Computed values

Compound  Symmetry  Functional  Remark  Maximum zone-center phonon frequency (no LO-TO splitting) [1/cm]
TaNiGe$_{2}$Si$_{2}$  #22  PET-OMat-S (machine-learned potential)  without LO-TO splitting  317